Calculated properties

We ran PBEsol on Sb3Se2 in R-3m, no. 166 ((0001) in-plane biaxial strain of -2.4%) and found that its electronic DOS in a window of about ±0.2 eV centered on the Fermi energy is 0.546 states/eV per atom and its mean in-plane stress (negative in compression) is -1.520 GPa.